Simulation summary

When W2MoReS8 [Pmm2, orthorhombic] is calculated with PET-MAD-S 1.6 (machine-learned potential) (remark: doubtful: it includes the strain energy of another functional's geometry), the formation energy is -0.82 eV/atom.